First-principles data

| Compound | Case | Functional | Remark | Quadrupole coupling C_Q of ¹⁷O [MHz] |
|---|---|---|---|---|
| amorphous InGaZnO4 (cooled at 270 K/ps) | O atom (bonded to 1 In and 2 Ga; 1.98 Å from the defect) at interstitial H (charge -1; as a hydroxyl; nearest metals In at 2.6 Å, In at 2.7 Å, Ga at 2.8 Å, In at 2.8 Å and In at 3.0 Å) | LAK on r2SCAN geometries | such values missed their lab check; a learned potential made the glass; metals trap two of the electrons, and in HSE06 such forms are almost never as stable as charge +1; includes a lasting rearrangement of the glass; the sign means little, as η is near 1 | -3.78 |